Compound, Space group, Case, Method, Result
trirutile VTa2O6, -, "Ta 4f core electrons, reference: tantalum, in space group 229", DFT (r2SCAN), binding energy with respect to the top of the valence band 25.63 eV; binding energy shift ΔEB 4.03 eV; initial-state contribution to the core-level shift 3.24 eV; screening contribution to ΔEB 0.79 eV
selenium disulfide, "P1, #1", S 2p3/2 core electrons, hybrid DFT (HSE06), binding energy with respect to the top of the valence band 161.90 eV
Ba3GeO, "Pnma, #62", "Ge 3d core electrons, reference: germanium, in space group 227", DFT (r2SCAN), binding energy with respect to the top of the valence band 27.69 eV; binding energy shift ΔEB -1.67 eV; initial-state contribution to the core-level shift -1.53 eV; screening contribution to ΔEB -0.14 eV
MgV2O4, I41/a, "O 1s core level, reference: IrO2, in space group 136", DFT (r2SCAN), binding energy with respect to the top of the valence band 530.27 eV; binding energy shift ΔEB 0.27 eV; initial-state contribution to the core-level shift -1.02 eV; screening contribution to ΔEB 1.29 eV
Bi12TiO20, I23, "Bi 4f core level, reference: bismuth, in space group 166", DFT (r2SCAN), binding energy with respect to the top of the valence band 157.09 eV; binding energy shift ΔEB 0.09 eV; initial-state contribution to the core-level shift -1.12 eV; screening contribution to ΔEB 1.20 eV
AlZnAsS, "R3m, #160", "Al 2p core electrons, reference: aluminium, in space group 225", DFT (r2SCAN), binding energy with respect to the top of the valence band 72.69 eV; binding energy shift ΔEB -0.01 eV; initial-state contribution to the core-level shift -0.82 eV; screening contribution to ΔEB 0.82 eV
zirconium molybdate, "C2/m, #12", "Zr 3d core electrons, reference: zirconium, in space group 194", DFT (r2SCAN), binding energy with respect to the top of the valence band 179.63 eV; binding energy shift ΔEB 0.83 eV; initial-state contribution to the core-level shift -1.30 eV; screening contribution to ΔEB 2.13 eV
rhombohedral BTO, -, "O 1s core electrons, reference: IrO2, in space group 136", DFT (r2SCAN), binding energy with respect to the top of the valence band 527.58 eV; binding energy shift ΔEB -2.42 eV; initial-state contribution to the core-level shift -3.53 eV; screening contribution to ΔEB 1.11 eV
barium tetratitanate, "Pmmn, #59", Ba 3d5/2 core electrons, hybrid DFT (HSE06), binding energy with respect to the top of the valence band 773.76 eV
dicalcium cuprate, "Immm, #71", "Ca 2p core electrons, reference: calcium, in space group 225", DFT (r2SCAN), binding energy with respect to the top of the valence band 344.92 eV; binding energy shift ΔEB -1.28 eV; initial-state contribution to the core-level shift -3.44 eV; screening contribution to ΔEB 2.15 eV
Sr3Cu3P4O16, "P21/c, #14", "Sr 3d core electrons, reference: strontium, in space group 225", DFT (r2SCAN), binding energy with respect to the top of the valence band 132.15 eV; binding energy shift ΔEB -2.05 eV; initial-state contribution to the core-level shift -4.18 eV; screening contribution to ΔEB 2.13 eV
Ca4AsNTe, "Cmcm, #63", "As 3d core electrons, reference: arsenic, in space group 166", DFT (r2SCAN), binding energy with respect to the top of the valence band 39.47 eV; binding energy shift ΔEB -2.23 eV; initial-state contribution to the core-level shift -2.71 eV; screening contribution to ΔEB 0.48 eV